Simulation summary

We ran phonons alone in PBEsol, at 300 K on BaPdBi (P63/mmc) and found that its electronic mean free path ℓ at room temperature is 3.4 nm.